Compound	Space group	Case	Method	Remark	Average ε_∞	Mean long-wavelength refractive index
PtRuTiHfSb2	No. 9	+0.8% uniaxial strain along [010]	PBEsol	doubtful	18.45	4.295